DFT results

Calculations on AgBSe<sub>2</sub> (space group I-42d) with r2SCAN yield an occupation n_4d per Ag atom of 9.9, a VBM-referenced center of mass of the occupied Ag 4d partial DOS of -3.46 eV, an occupation n_2p per B atom of 2.3, an occupation n_4p per Se atom of 4.3 and a VBM-referenced center of mass of the occupied Se 4p partial DOS of -3.50 eV. Calculations on CsSmCdSe<sub>3</sub> (space group Cmcm) with r2SCAN+rVV10 yield an occupation n_5p per Cs atom of 6.0, a VBM-referenced center of mass of the occupied Cs 5p partial DOS of -7.84 eV, an occupation n_5d per Sm atom of 1.9, an occupation n_4d per Cd atom of 10, a VBM-referenced center of mass of the occupied Cd 4d partial DOS of -8.03 eV and an occupation n_4p per Se atom of 4.9. Calculations on SrIrInSn (space group R3m) with r2SCAN yield an occupation n_5s per Sn atom of 1.4, an occupied Sn 5s band center relative to the Fermi level of -7.73 eV, an occupation n_5p per Sn atom of 2.9 and an occupied Sn 5p band center relative to the Fermi level of -3.09 eV. With r2SCAN, we obtain for TaV<sub>5</sub>Mo<sub>6</sub> (space group Immm) an occupation n_5d per Ta atom of 4.0, an occupied Ta 5d band center relative to the Fermi level of -2.28 eV, an occupation n_3d per V atom of 3.9, an occupied V 3d band center relative to the Fermi level of -1.57 eV, an occupation n_4d per Mo atom of 5.4 and an occupied Mo 4d band center relative to the Fermi level of -2.12 eV. Calculations on Ag<sub>2</sub>MgSnSe<sub>4</sub> (space group I-4) with r2SCAN+rVV10 yield an occupation n_4d per Ag atom of 9.9, a VBM-referenced center of mass of the occupied Ag 4d partial DOS of -3.13 eV, an occupation n_5s per Sn atom of 1.3, a VBM-referenced center of mass of the occupied Sn 5s partial DOS of -8.28 eV, an occupation n_5p per Sn atom of 2.0 and an occupation n_4p per Se atom of 4.9. With r2SCAN, we obtain for PaCo<sub>3</sub>P (space group I4mm) an occupation n_3p per P atom of 3.4 and an occupied P 3p band center relative to the Fermi level of -5.03 eV. With r2SCAN+U, we obtain for K2NpHfO6 (space group Fm-3m) an occupation n_5d per Hf atom of 1.7, a VBM-referenced center of mass of the occupied Hf 5d partial DOS of -2.78 eV, an occupation n_2p per O atom of 4.8 and a VBM-referenced center of mass of the occupied O 2p partial DOS of -1.81 eV. Calculations on Y8CSe3S4 (space group R-3m) with r2SCAN yield an occupation n_4d per Y atom of 2.1, an occupation n_2p per C atom of 3.4, an occupied C 2p band center relative to the Fermi level of -2.62 eV, an occupation n_4p per Se atom of 4.6, an occupied Se 4p band center relative to the Fermi level of -5.08 eV and an occupation n_3p per S atom of 4.7. With r2SCAN+rVV10, we obtain for ZnSeO<sub>3</sub> (space group C2/m) an occupation n_3d per Zn atom of 9.9, a VBM-referenced center of mass of the occupied Zn 3d partial DOS of -4.80 eV, an occupation n_4p per Se atom of 2.1, a VBM-referenced center of mass of the occupied Se 4p partial DOS of -5.33 eV, an occupation n_2p per O atom of 5.0 and a VBM-referenced center of mass of the occupied O 2p partial DOS of -3.41 eV. With r2SCAN+rVV10, we obtain for Pb<sub>2</sub>SbAt (space group R-3m) an occupation n_5p per Sb atom of 3.6, an occupied Sb 5p band center relative to the Fermi level of -2.70 eV, an occupation n_6p per At atom of 5.2 and an occupied At 6p band center relative to the Fermi level of -3.35 eV. Calculations on LaSc<sub>5</sub>Ag<sub>4</sub> (space group P4/mmm) with r2SCAN yield an occupation n_5d per La atom of 2.7, an occupied La 5d band center relative to the Fermi level of -0.94 eV, an occupation n_4f per La atom of 0.1, an occupied La 4f band center relative to the Fermi level of -0.50 eV, an occupation n_3d per Sc atom of 1.8 and an occupied Sc 3d band center relative to the Fermi level of -1.51 eV. With r2SCAN, we obtain for CaIrZnGe (space group R3m) an occupation n_4p per Ge atom of 3.4 and an occupied Ge 4p band center relative to the Fermi level of -3.53 eV. With r2SCAN, we obtain for Y<sub>2</sub>MgIr<sub>4</sub>Ge<sub>3</sub> (space group P-4m2) an occupation n_4d per Y atom of 2.0, an occupied Y 4d band center relative to the Fermi level of -2.98 eV, an occupation n_5d per Ir atom of 8.2, an occupied Ir 5d band center relative to the Fermi level of -2.97 eV, an occupation n_4s per Ge atom of 1.4 and an occupied Ge 4s band center relative to the Fermi level of -9.76 eV. With r2SCAN, we obtain for Mn2TiSe4 (space group Cm) an occupation n_3d per Mn atom of 5.3, an occupied Mn 3d band center relative to the Fermi level of -3.13 eV, an occupation n_3d per Ti atom of 2.6, an occupied Ti 3d band center relative to the Fermi level of -2.94 eV, an occupation n_4p per Se atom of 4.8 and an occupied Se 4p band center relative to the Fermi level of -3.23 eV. With r2SCAN, we obtain for RhPtB (space group Pmn2<sub>1</sub>) an occupation n_4d per Rh atom of 8.2, an occupied Rh 4d band center relative to the Fermi level of -2.72 eV, an occupation n_5d per Pt atom of 8.8, an occupied Pt 5d band center relative to the Fermi level of -3.81 eV, an occupation n_2p per B atom of 2.4 and an occupied B 2p band center relative to the Fermi level of -5.06 eV. Calculations on TiTaPd<sub>6</sub> (space group P4/mmm) with r2SCAN yield an occupation n_3d per Ti atom of 2.7, an occupied Ti 3d band center relative to the Fermi level of -2.69 eV, an occupation n_5d per Ta atom of 3.7, an occupied Ta 5d band center relative to the Fermi level of -3.96 eV, an occupation n_4d per Pd atom of 9.2 and an occupied Pd 4d band center relative to the Fermi level of -4.05 eV.